Calculations on AlInLi$_{2}$S$_{4}$ in No. 82 with r2SCAN+D3(BJ) yield a volume of 20.8 Å³/atom.
Calculations on ordered In0.5Ga0.25Al0.25Sb in P-4m2, No. 115 with PET-OMAD-S (machine-learned potential) yield a volume of 31.6 Å³/atom.
Calculations on Y2Cu3Al in Cm with DFT (PBEsol) yield a volume of 17.9 Å³/atom.
With MACE-MPA-0 (machine-learned potential), we obtain for TaGa2Co in F222 a volume of 14.5 Å³/atom.
With vdW-DF-cx, we obtain for AlInSe$_{3}$ in No. 12 a volume of 26.7 Å³/atom.
Calculations on RhYLiSb in No. 216 with mBEEF yield a volume of 17.8 Å³/atom.
Calculations on Pd2FeAu in P4/mmm with PET-OMat-S (machine-learned potential) yield a volume of 15.2 Å³/atom.
Calculations on LiY$_{2}$Sb$_{4}$ in No. 115 with PET-OMAD-S (machine-learned potential) yield a volume of 24.7 Å³/atom.
Calculations on Pd$_{2}$YLaMg$_{2}$Si$_{4}$ in No. 21 with hybrid DFT (HSE06) yield a volume of 18.5 Å³/atom.
Calculations on Hg$_{2}$Cd$_{2}$Se$_{3}$S in No. 5 with Stillinger-Weber (force field) yield a volume of 27.1 Å³/atom.
With HISS, we obtain for SnInTi$_{6}$ in No. 187 a volume of 17.6 Å³/atom.
With PET-OMat-S (machine-learned potential), we obtain for Pt$_{6}$VTa in No. 65 (biaxial ε$_{∥}$ = +2.4%, (001) plane) a volume of 15.9 Å³/atom.